Simulation summary

A sheet of SnSSe was studied in HSE06, where its valence band maximum below the vacuum level equals 6.6 eV.
A sheet of CdSeMoO₆ (-3% in-plane biaxial strain) was studied in r2SCAN, where its valence band maximum below the vacuum level equals 8.9 eV.
A sheet of BePO₃ was studied in PBEsol, where its valence band maximum below the vacuum level equals 6.6 eV.
Within PW91, a sheet of TiSSe is found to have a valence band maximum below the vacuum level of 6.3 eV.
A sheet of In₂ClBr (+3% in-plane biaxial strain) was studied in PBE (remark: doubtful), where its valence band maximum below the vacuum level equals 5.1 eV.
A sheet of Bi₃SbTe₆ (+3.2% in-plane biaxial strain) was studied in MS2, where its valence band maximum below the vacuum level equals 5.5 eV.
Within r2SCAN, a sheet of TiF₃ (+2% in-plane biaxial strain) is found to have a valence band maximum below the vacuum level of 5.3 eV.
A sheet of SnSe₂ (+1.2% in-plane uniaxial strain perpendicular to the shortest lattice vector) was studied in PBE, where its valence band maximum below the vacuum level equals 6.1 eV.